{"compound": "amorphous Ta2O5 with 4.7 OH per nm², carrying the product of O-H* + MoOF4 → O-MoOF3* + HF", "system": "reaction MoOF3* + H2 → MoHF3(OH)*, in-plane cell area 1.27 nm²", "method": "r2SCAN+rVV10", "remark": "one patch of a glass that a learned potential made; the precursor's own reaction is doubtful; the slab has a lower form", "H-O distance of the bond formed in the reaction, in the product geometry [Å]": 0.96, "Mo-H distance of the bond formed in the reaction, in the product geometry [Å]": 1.66}
{"compound": "pristine Ru(0001)", "system": "H2 adsorbed on a full inhibitor layer of 2,2,6,6-tetramethyl-3,5-heptanedione (enol) (bound by Hthd → C11H19O2* + ½ H2; 1.9 per nm²), in-plane cell area 1.57 nm²", "method": "r2SCAN+rVV10", "change in the cell's dipole moment on adsorption (positive if its positive end points outward) [e Å]": 0.02, "work-function shift on adsorption [eV]": -0.03, "zero-point energy (ZPE) contribution to the adsorption energy [eV]": 0.12, "harmonic ΔS of adsorption at 250 °C and 1 bar [J/(mol K)]": -117}
{"compound": "native oxide of Co metal (wurtzite CoO(0001) model, 5.7 bridging OH groups per nm²)", "system": "reaction [C4H10O3P]* + Ru(tmm)(CO)3 → [C4H10O3P]Ru(tmm)(CO)2* + CO (Ru(tmm)(CO)3 = tricarbonyl(trimethylenemethane)ruthenium) at a full inhibitor layer of butylphosphonic acid (bound by BuPO3H2 → PC4H10O3* + H*; 2.8 per nm²), in-plane cell area 1.40 nm²", "method": "HSE06-D3(BJ)//r2SCAN+rVV10", "remark": "not checked against measurements; an unconfirmed saddle", "TS energy relative to separated reactants [eV]": 1.28, "ETS − EIS, with the adsorbed state as initial state (IS) [eV]": 1.91}
{"compound": "model ruthenium native oxide, disordered RuO2 on Ru(0001), OH density 3.8 per nm²", "system": "trichloro(cyclopentadienyl)hafnium adsorbed, in-plane cell area 1.57 nm²", "method": "r2SCAN+rVV10", "remark": "not checked against measurements; a structure isn't fully relaxed; includes a change of the surface's moments; one patch of a glass that a learned potential made", "adsorption energy for molecular (undissociated) adsorption, negative if favourable [eV]": -2.33}
{"compound": "HfO2(-111) (monoclinic, hydroxylated, terminal OH 2.3/nm², bridging OH 2.3/nm²)", "system": "reaction O-H* + Ru(EtCp)2 → O-Ru(EtCp)* + EtCpH (Ru(EtCp)2 = bis(ethylcyclopentadienyl)ruthenium), at a gas pressure of 10 Pa, in a 1.31 nm² simulation cell", "method": "transition-state theory on optB88-vdW//r2SCAN+rVV10", "remark": "r2SCAN+rVV10 missed its lab check on sticking probabilities", "activation energy for reaction out of the adsorbed state from the Arrhenius equation at 250 °C [eV]": 1.76, "lg(k/s⁻¹) for the reaction starting from the adsorbed state, 250 °C": -4.3, "log10 of the reverse rate constant in s⁻¹ at 250 °C": 8.3, "log10 of the probability of reaction per gas-surface collision at 250 °C": -13.1}
{"compound": "amorphous SiO2 with 4.1 OH per 100 Å² of surface", "system": "hydridodimethylaluminium adsorbed, at a gas pressure of 10 Pa, in a 1.45 nm² simulation cell", "method": "transition-state theory on rev-vdW-DF2//r2SCAN+rVV10", "remark": "not checked against measurements; one patch of a glass that a learned potential made; the slab has a lower form", "log10 of the equilibrium fractional coverage of the molecular (non-dissociated) precursor state at 250 °C, ignoring its reactions": -3.0}
{"compound": "clean TiN(100)", "system": "reaction C8H17S* + H2 → OctSH + H* at a full inhibitor layer of 1-octanethiol (bound by OctSH → C8H17S* + ½ H2; 5.6 per nm²), in-plane cell area 1.78 nm²", "method": "r2SCAN+rVV10", "partial charge of the reacting S atom at the transition state from Bader analysis [e]": -0.35}
{"compound": "distorted bare cubic TaN(100) surface", "system": "butanethiol adsorbed, at a gas pressure of 10 Pa, in a 1.54 nm² simulation cell", "method": "transition-state theory on rev-vdW-DF2//r2SCAN+rVV10", "remark": "not checked against measurements; a structure isn't fully relaxed; its electronic state is in doubt; the ideal slab's distortion is peculiar to this cell", "log10 of the equilibrium fractional coverage of the molecular (non-dissociated) precursor state at 250 °C, ignoring its reactions": -2.6}